| formula | symmetry | theory | B_0 [GPa] |
|---|---|---|---|
| NaLaLi2Cl6 | No. 146 | DFT-PBEsol | 21 |
| La2Zn2AsSbO2 | P4mm | DFT-PBEsol | 71 |
| HfPt2Ge3 | No. 6 | DFT-PBEsol | 106 |
| La2Rh4FeNiB2 | I4/mmm | SevenNet-l3i5 (machine-learned potential) | 139 |